Crystal & Symmetry & System & Method & Remark & Result \\
\hline
cubic BAs & F-43m & Sb on B's site, neutral & r2SCAN + T-matrix and Boltzmann transport & this method missed its lab check; rough, as its electronic state depends on the k-points; rough, as an atom is too loosely held to be harmonic & threshold defect concentration (lowering the lattice thermal conductivity at 300 K by 10%) 4e+17 cm⁻³; threshold defect concentration (lowering the lattice thermal conductivity at 300 K by 50%) 4e+18 cm⁻³ \\
theta-alumina & - & $\mathrm{V_{Al}}$ center, charge -2, spin 1/2, on the Al site with 4 O at a mean 1.77 Å, about Cs symmetry, nucleus: Al with 4 O at 1.75 to 1.80 Å, 3.13 Å from the atom with the most spin, mean of 2 alike & HSE & - & quadrupole coupling eQVzz/h of ²⁷Al 5.73 MHz; field-gradient asymmetry η 0.34; net spin on the atom (in its Voronoi cell) -0.001 electrons \\
gas-phase reaction [In(iPr)3]2 → 2 In(iPr)3 & - & - & ωB97M(2)//PBE0-D3(BJ) & the dimer is a loose pair & dissociation enthalpy at 298 K 47.5 kJ/mol \\
the gas-phase dissociation CH3C≡CH → CH2C≡CH + H & - & parent molecule: propyne & CCSD(T)//ωB97X-D3(BJ) & not checked against measurements & bond dissociation energy at 0 K 3.89 eV \\
Mo(NMe2)4 adsorbed on dried amorphous SiO2, with strained, exposed Si and 1.4 free OH per nm² & - & coverage 0.69 per nm², intact & RPBE-D3//r2SCAN+rVV10 & the same calculation in r2SCAN+rVV10 missed its lab check; its spin isn't that in which it was relaxed; not fully relaxed; one small patch, and a learned potential made the glass; the surface is metastable, as it has a lower form; at best metastable, as a reacted form is lower in r2SCAN+rVV10 & adsorption energy (negative if bound) -1.52 eV \\
reaction TaF$_2$(NH$_2$)(g) → TaF(NH$_2$)(g) + F(g) & - & - & B2GP-PLYP-D3(BJ)//ωB97X-D3(BJ) & not checked against measurements; a ground state's spin is unsure; spin-contaminated & bond dissociation energy at 0 K 6.61 eV \\
monoclinic ZrO$_2$($\bar{1}$11), hydroxylated (4.5 bridging OH per nm²) & - & reaction [C4H10O3P]H* + Hf(NMe2)4 → [C4H10O3P]Hf(NMe2)3* + HNMe2 (Hf(NMe2)4 = tetrakis(dimethylamido)hafnium) at a full inhibitor layer of butylphosphonic acid (bound by BuPO3H2 + OH* → PC4H10O3* + H2O; 4.5 per nm²), 1.33 nm² surface unit cell & HSE06-D3(BJ)//r2SCAN+rVV10 & not checked against measurements; a product has no bond to the surface, and might desorb; other bonds change too; the reference layer relaxed to a lower form & reaction energy (from the separated reactants to the adsorbed products) -1.48 eV \\
substitutional Si_Hf in a W(110)/m-HfO$_2$(010)/W(110) stack with 5.6 excess O atoms per nm² & - & site 2.0 Å from the electrode's outer plane (interface 1), 6 O neighbours, 9.4×10¹³ /cm² & GGA-PBEsol & one site in one model; includes another atom's leaving its site & number of Bader electrons that the electrode gains from the defect -0.40; Bader charge of the Si atom 2.27 e \\
free pair of neutral magnesium and bismuth atoms & - & lowest unrestricted SCF solution located & scalar-relativistic r2SCAN & - & net number of unpaired spins (0.25 Å apart) 1; net number of unpaired spins (0.3 Å apart) 1; net number of unpaired spins (0.35 Å apart) 1; net number of unpaired spins (0.4 Å apart) 1; net number of unpaired spins (0.45 Å apart) 1; net number of unpaired spins (0.5 Å apart) 1 \\
vacancy-compensated Gd-doped HfO$_2$ (monoclinic, P21/c) with 12.5% Gd on cation sites and 3.12% vacancies on O sites & - & ε$_{xx}$ = ε$_{yy}$ = 0% referred to the polar phase's (001) plane, this phase's own lowest-energy orientation, one SQS realization, Hf$_{28}$Gd$_4$O$_{62}$ & r2SCAN+rVV10 & not checked against measurements; 4f levels left out & calculated band gap (counting any defect levels) 4.25 eV \\
gaseous Sc(OMe) & - & name: methoxoscandium & ωB97M-V//ωB97X-D3(BJ) & - & Sc 3d share of the extra electron's orbital in the relaxed anion 71 %; Sc 4s share of the extra electron's orbital in the relaxed anion 7 %; share of the extra electron's orbital in the relaxed anion that lies outside the free atoms' occupied shells 22 %; root-mean-square radius of the extra electron's orbital in the relaxed anion 1.4 Å \\
InGaZnO4 & P2/m & N on O's site next to a vacancy of In, Ga and Zn ordered in rows, charge 0, spin 1, on the In site with 6 O at a mean 2.19 Å and the O site with 1 Ga and 3 In at a mean 2.15 Å, about C1 symmetry, nucleus: N with 1 O at 1.23 Å, 1 Zn at 2.13 Å and 2 In at 2.36 to 2.45 Å, part of the defect and with the most spin & r2SCAN on HSE06 geometries & in a test radical the isotropic part was over 25% off the all-electron value & isotropic ¹⁴N hyperfine coupling a 21.2 MHz; axial ¹⁴N hyperfine coupling b (A∥ = a + 2b) -11.6 MHz \\